crystal	symmetry	theory	result
Sr3Rh2Ga2	No. 57	r²SCAN	worst-axis resistivity scaling figure of merit ρ_0 × λ 57.9 ×10⁻¹⁶ Ω m²
CoAl4	No. 65	r²SCAN	worst-axis resistivity scaling figure of merit ρ_0 × λ 26.3 ×10⁻¹⁶ Ω m²
LiBaPu2N4	Cmcm	r²SCAN	worst-axis resistivity scaling figure of merit ρ_0 × λ 196 ×10⁻¹⁶ Ω m²; transport spin polarization 100 %
La5YS6	No. 12	r²SCAN	worst-axis resistivity scaling figure of merit ρ_0 × λ 13.1 ×10⁻¹⁶ Ω m²
Er4YAl15	No. 166	r²SCAN	worst-axis resistivity scaling figure of merit ρ_0 × λ 22.8 ×10⁻¹⁶ Ω m²
La2Pt6SnB	No. 166	r²SCAN	worst-axis resistivity scaling figure of merit ρ_0 × λ 25.5 ×10⁻¹⁶ Ω m²
PdPt2In2	C2/c	r²SCAN	worst-axis resistivity scaling figure of merit ρ_0 × λ 21.1 ×10⁻¹⁶ Ω m²
Nb4SnB3	P63/mmc	r²SCAN	worst-axis resistivity scaling figure of merit ρ_0 × λ 38.8 ×10⁻¹⁶ Ω m²